Li2MnGeSe4 (I-42m), ferromagnetic alignment by DFT-HSE06 -> magnetization M 0.6 Bohr magnetons per atom
VTe2 (R3m) by optPBE-vdW -> computed band-gap energy 0.0 eV